## Pca2_1 Hf$_{0.5}$Zr$_{0.5}$O$_{2}$ (011) slab in vacuum (8 cation layers), polar axis c, Hf and Zr in alternate planes, with 1 × (O added as a peroxide) on each face per 37 Å² cell, faces named by its polarization as cut
one-shot HSE06 on r2SCAN+rVV10 orbitals and geometries results
remark: not checked against measurements; the film left that phase as it relaxed, and what it became depends on the search
surface excess energy per unit area relative to the parent crystal and gaseous O$_{2}$ at 0 K, averaged over both sides: 1.349 J m⁻²
energy measured from the monoclinic (P21/c) bulk and a reservoir of free O$_{2}$ at 0 K: 460.7 meV per cation

## Pca2_1 HfO$_{2}$ (111) slab in vacuum (2 cation layers), polar axis c, 1×2 cell, with 1 × (O²⁻ added on the positive face and O²⁻ taken off on the negative face) per 90 Å² cell, faces named by its polarization as cut
HSE06 on r2SCAN+rVV10 geometries results
remark: not checked against measurements; the film left that phase as it relaxed, and what it became depends on the search
surface excess energy per unit area relative to the parent crystal, averaged over both sides: 1.050 J m⁻²
ΔE vs. bulk monoclinic (P21/c): 808.7 meV per cation
energy change relative to the bare film per pair of surface charges added (negative = favorable): -1.953 eV
vacuum level difference between the polar faces (positive minus negative): 0.03 eV